Calculated properties

| Compound | Space group | Method | Result |
|---|---|---|---|
| trigonal Ca1 Ge1 N1 | P-3m1, no. 164 | r2SCAN | volume per atom 18.3 Å3/atom |
| hexagonal La2 O9 Si3 | P6_3/m, no. 176 | r2SCAN | hole polaron level depth (ε_pol − E_VBM) 2.12 eV; hole self-trapping energy 0.763 eV |
| Hg3CdS4 | I-42m | r2SCAN+rVV10 | bulk elastic modulus 62 GPa |
| monoclinic Br4 Rb1 Y1 | C2/c, no. 15 | r2SCAN+rVV10 | volume per atom 44.3 Å3/atom |
| orthorhombic In2 S4 Te1 | Pnna, no. 52 | r2SCAN+rVV10 | volume per atom 31.2 Å3/atom |
| trigonal Cl6 Hf1 Mg1 | P-31c, no. 163 | r2SCAN+rVV10 | formation enthalpy -2.21 eV atom⁻¹ |
| monoclinic O11 U2 V2 | P2_1/c, no. 14 | r2SCAN | bulk elastic modulus 41 GPa |
| delafossite PrCuO2 | - | HSE06 | D_calc 5.55 g/cm³; E_hull (compound itself excluded from the hull) -24 meV per atom |